Simulation summary

formula & space group & case & method & remark & result \\
\hline
β-tantalum heminitride & - & Mo on the Ta site, 1/18 substitution & PBEsol & - & ΔE_sub 0.96 eV \\
monoclinic Ag₂Co₃Cu₃ & Cm, #8 & neutral missing Co atom (next to 5 Ag, 2 Co and 5 Cu), simulation box of 24 atoms & r²SCAN & - & average DOS within approximately ±0.4 eV of the Fermi level 0.579 states/eV per atom; spin polarization P close to the Fermi level -52.28 %; net spin magnetisation per cell 15.05 μ_B; largest atomic spin magnetic moment 2.005 μ_B \\
hexagonal AsBiNa₆(11-20) surface & P-6m2, #187 & 7.9 Å thick & HISS & - & E_vac − E_VBM 3.69 eV \\
trigonal IrNi₂Sb₆(11-20) surface & P-31m, #162 & 9.9 Å thick & HSE06 & doubtful: it includes the strain energy of another functional's geometry & surface energy 1.13 J/m² \\
tetragonal Cu₅La₄Y & P4/mmm, #123 & - & PBEsol & - & average DOS within approximately ±0.2 eV of the Fermi level 0.964 states/eV per atom \\
In6Ga2PtO8 & Fm-3m & Pb substituting for In, 1 in 12 & r²SCAN & doubtful: the moment doesn't fit the electron count, so bands are partly filled on this k-mesh & net spin magnetisation per cell 0.556 μ_B; largest atomic spin magnetic moment 0.066 μ_B \\
NbBr2I2 & Immm & S substituting for Br, 1 in 12 & rVV10 & - & net spin magnetisation per cell 1 μ_B; largest atomic spin magnetic moment 0.448 μ_B \\
orthorhombic Mo₂S₈TaV & Pmm2, #25 & In on the Mo site (site 2 of 2), 1/4 substitution & OFR2 & - & average DOS within approximately ±0.4 eV of the Fermi level 0.510 states/eV per atom \\